| crystal | space group | system | method | remark | specific surface energy [J/m^2] |
|---|---|---|---|---|---|
| Fe6Ga5 | C2/m | (201) surface | DFT-r2SCAN | - | 1.7 |
| Hf5CuSb3 | P63/mcm | (11-20) surface | DFT-r2SCAN | - | 1.4 |
| Y3In5O12 | Ia-3d | (100) surface | DFT-r2SCAN | may be polar | 1.4 |
| LaMg₄O(BO₃)₃ (001) surface | #8 | - | DFT-r2SCAN | - | 0.9 |